First-principles data

molybdenite (MoS2) (P6_3/mmc), pair made of H in an interstitial position and Ta on the Mo site, 2H polytype, at the measured lattice, charge 0, atom: Ta with 1 H at 1.92 Å and 6 S at 2.42 to 2.47 Å, part of the defect by PBEsol ΔSCF on r2SCAN geometries (remark: such values missed their lab check, which had only other elements; the frozen core may make Ta's shifts 10 to 20% too large) → Ta 4f XPS chemical shift vs. Ta on the Mo site (q = -1) 0.67 eV
baddeleyite (ZrO2), pair made of H in an interstitial position and Ta on the Zr site, charge 0, atom: Ta with 1 H at 1.75 Å and 7 O at 1.96 to 2.31 Å, part of the defect by HSE06 ΔSCF on r2SCAN geometries (remark: such values missed their lab check, which had only other elements; the frozen core may make Ta's shifts 10 to 20% too large) → Ta 4f XPS chemical shift vs. Ta on the Zr site (q = +1) -1.13 eV